Within r²SCAN+SOC, Bi_In in Ba₄In₂O in I4₁/amd, no. 141 (1-in-8 replacement) (remark: doubtful: it includes the strain energy of another functional's geometry) is found to have a substitution energy of -0.89 eV.
H_O in alpha-TeO₂ (1-in-16 replacement) was studied in r2SCAN, where its substitution energy equals 3.48 eV.
Within PET-OMat-S (machine-learned potential), Te_I (site 2 of 2) in Cs₄AgI₃ in Cmmm, no. 65 (1-in-12 replacement) is found to have a substitution energy of 1.77 eV.
Within PBEsol, Zn_Cu in SrNiCuGa in R3m, no. 160 (1-in-8 replacement) (remark: doubtful) is found to have a substitution energy of -0.17 eV.
Within r²SCAN+D3(BJ)-ATM, In_Pd in PdCuZn₂ in P4/mmm, no. 123 (1-in-8 replacement) (remark: doubtful) is found to have a substitution energy of 1.78 eV.
Within r²SCAN+SOC, Cu_Rh (site 2 of 3) in La₂ScRh₄Si₃ in C222, no. 21 (1-in-12 replacement) (remark: doubtful: it includes the strain energy of another functional's geometry) is found to have a substitution energy of 1.83 eV.
Co substituting for Zr in BaZrO3 in I4/mcm (1 in 6) was studied in PBEsol (remark: doubtful), where its substitution energy equals 8.67 eV.
Within PBEsol, Li substituting for Zn in Pt9CuZn2 in P4/mmm (1 in 8) is found to have a substitution energy of -0.28 eV.
Within r²SCAN+rVV10, Hf substituting for Ti in TiMnGa4 in P4/mmm (1 in 4) is found to have a substitution energy of 0.67 eV.
Ga_Sb (8-fold site) in La₃TiSb₅ in P6₃/mcm, no. 193 (1-in-20 replacement) was studied in MACE-MPA-0 (machine-learned potential), where its substitution energy equals 0.89 eV.
Within r²SCAN+D3(BJ), Mo_Hf in cotunnite HfO₂ in Pnma, no. 62 (1-in-8 replacement) is found to have a substitution energy of 6.20 eV.
Lu_Sc in Ba₃Sc₂ZrO₉ in P3̄m1, no. 164 (1-in-4 replacement) was studied in r2SCAN, where its substitution energy equals 0.22 eV.
Ti_Cr in CrGaSe₃ in Cc, no. 9 (1-in-6 replacement) was studied in HSE06 (remark: doubtful: it includes the strain energy of another functional's geometry), where its substitution energy equals -1.18 eV.
Te_Sb (site 3 of 3) in Ga₇As₂Sb₅ in I4̄m2, no. 119 (1-in-10 replacement) was studied in HSE06 (remark: doubtful: it includes the strain energy of another functional's geometry), where its substitution energy equals 0.54 eV.
W_Cr in C40 CrSi₂ in P6₂22, no. 180 (1-in-9 replacement) was studied in r2SCAN, where its substitution energy equals 0.27 eV.
Zn_Cd (site 2 of 2) in Cd₅HgSe₆ in P31m, no. 157 (1-in-15 replacement) was studied in PBEsol, where its substitution energy equals -0.13 eV.
Within HSE06, Cu substituting for Nb in LiNbO2 in P63/mmc (1 in 8) (remark: doubtful: it includes the strain energy of another functional's geometry) is found to have a substitution energy of 5.56 eV.
Bi_Si in MgLaRhSi₂ in I4̄m2, no. 119 (1-in-10 replacement) was studied in r²SCAN+SOC, where its substitution energy equals 0.65 eV.
Within PBEsol, W_Ta (next to 6 Nb and 2 Ta) in Ta₃Nb₁₃ in Amm2, no. 38 (1-in-6 replacement) is found to have a substitution energy of -0.15 eV.
Ru_Co (next to 4 Co and 8 Fe) in Fe₄Co₃Pd in I4/mmm, no. 139 (1-in-12 replacement) was studied in PBEsol, where its substitution energy equals 0.76 eV.
Sn substituting for Ga in Sr3Ir4Ga4 in I-42m (1 in 12) was studied in PET-MAD-S 1.6 (machine-learned potential), where its substitution energy equals 0.20 eV.
Y_Nb in A15 Nb₃Ge in Pm3̄n, no. 223 (1-in-24 replacement) was studied in r²SCAN+SOC, where its substitution energy equals 1.25 eV.
Within r2SCAN, Al substituting for Ge (12-fold site) in Ta8Ge5 in R-3m (1 in 10) is found to have a substitution energy of -0.49 eV.
Within r²SCAN+SOC, Hf_Nb in NbW₆Mo in Cmmm, no. 65 (1-in-4 replacement) (remark: doubtful: it includes the strain energy of another functional's geometry) is found to have a substitution energy of 0.35 eV.
Pt_Au (site 3 of 4) in Au₉CuIn₂ in P4/mmm, no. 123 (1-in-18 replacement) was studied in r2SCAN (remark: doubtful), where its substitution energy equals -0.45 eV.
Si substituting for Ga (next to 2 N) in Ga4NAs3 in Amm2 (1 in 16) was studied in LDA (remark: doubtful: it includes the strain energy of another functional's geometry), where its substitution energy equals -0.20 eV.
N substituting for O (site 4 of 4) in SrPbHf2O6 in Amm2 (1 in 18) was studied in HSE06, where its substitution energy equals 5.32 eV.
Within r²SCAN+rVV10+SOC, Pb_Ge (site 1 of 5) in Sn₅Ge₅Si₂ in P3m1, no. 156 (1-in-15 replacement) is found to have a substitution energy of 0.65 eV.
Within PBEsol, Al_Ge in Zr₅GeSb₃ in P6₃/mcm, no. 193 (1-in-4 replacement) is found to have a substitution energy of 0.81 eV.
Within r²SCAN+D3(BJ)-ATM, N_O in Y₆In₂CO in Fm3̄m, no. 225 (1-in-4 replacement) is found to have a substitution energy of 2.30 eV.
Se_Br in K2PtCl6-type K₂RuBr₆ (1-in-24 replacement) was studied in r2SCAN (remark: doubtful: the cells may be in different spin or electronic states, so their differences needn't come from the stated change), where its substitution energy equals 1.13 eV.
Within HSE06, Bi_Sn in BaAu₂SnS₄ in C222₁, no. 20 (1-in-4 replacement) (remark: doubtful: it includes the strain energy of another functional's geometry) is found to have a substitution energy of 1.69 eV.